scalar-relativistic r²SCAN run on pair of neutral Zn and W atoms in vacuum, lowest electronic state found, positive when W carries the partial positive charge finished: electric dipole moment at an internuclear distance of 1.4 Å = 2.46 D, electric dipole moment at an internuclear distance of 1.5 Å = 2.20 D, electric dipole moment at an internuclear distance of 1.6 Å = 1.88 D, electric dipole moment at an internuclear distance of 1.8 Å = 0.72 D, electric dipole moment at an internuclear distance of 2 Å = 0.78 D, electric dipole moment at an internuclear distance of 2.2 Å = 0.72 D
ωB97M-V without VV10//ωB97X-D3(BJ) run on gaseous Ru(CO)3(tBu-dad), name: tricarbonyl(1,4-di-tert-butyl-1,4-diazabutadiene)ruthenium finished: μ = 3.65 D
ωB97M-V without VV10//ωB97X-D3(BJ) run on gaseous MgCl(OH), name: chloro(hydroxo)magnesium finished: μ = 1.99 D
ωB97M-V without VV10//ωB97X-D3(BJ) run on gaseous MnOF2, name: difluorooxomanganese finished: μ = 0.09 D
ωB97X-D3(BJ) run on gaseous Pt(SiH3)Cl(CO)2 finished: dipole moment μ = 3.80 D
rev-vdW-DF2 run on gaseous Al2(C7H16NO2)2(Me)4 (C7H16NO2 has SMILES COCCNCC(C)(C)[O-]), from the crystal with space group P-1, 2 formula units per primitive cell finished: dipole moment μ = 0.09 D, mean r(Al–O) = 1.917 angstrom, mean r(Al–C) = 2.000 angstrom, mean r(Al–N) = 2.227 angstrom
ωB97M-V without VV10//ωB97X-D3(BJ) run on gaseous PH2(NHtBu), name: (tert-butylamino)phosphine finished: μ = 1.63 D
PBE0-D3(BJ) run on gaseous WI finished: electric dipole moment = 3.27 D, HOMO level = -5.92 eV, calculated ε_LUMO − ε_HOMO = 3.07 eV, zero point energy = 1.2 kJ mol⁻¹, S°(298 K) = 285 J/(mol K), harmonic wavenumber of the most intense infrared absorption = 201 cm-1
rev-vdW-DF2 run on gaseous Cu(C5H2F7N2)2 (C5H2F7N2 has SMILES N=C(C(F)=C([NH-])C(F)(F)F)C(F)(F)F), from the crystal with space group P-1, 4 formula units per primitive cell finished: dipole moment μ = 0.01 D, mean r(Cu–N) = 1.942 angstrom
PBE0-D3(BJ) run on gaseous SiMeCl3 finished: electric dipole moment = 1.97 D, HOMO level = -9.18 eV, calculated ε_LUMO − ε_HOMO = 8.76 eV, zero point energy = 111.7 kJ mol⁻¹, S°(298 K) = 350 J/(mol K), harmonic wavenumber of the most intense infrared absorption = 580 cm-1
PBE0-D3(BJ) run on gaseous MgCp2(NMe3) finished: electric dipole moment = 4.65 D, HOMO level = -5.64 eV, calculated ε_LUMO − ε_HOMO = 5.21 eV, zero point energy = 762.8 kJ mol⁻¹, S°(298 K) = 524 J/(mol K), harmonic wavenumber of the most intense infrared absorption = 783 cm-1
ωB97M-V without VV10//ωB97X-D3(BJ) run on gaseous Cu(CO)3, name: tricarbonylcopper finished: μ = 0.00 D